DFT results

Hf2PtS6 (P-3m1) by r2SCAN+D3(BJ) → lattice parameter a 3.590 Å, c lattice constant 16.95 Å, density ρ 6.535 g/cm3, nearest-neighbor distance averaged over all atoms 2.484 Å
Mg4S2SeTe (P3m1), -2% (0001) biaxial strain by PBEsol → mean atomic volume 25.3 Å³ per atom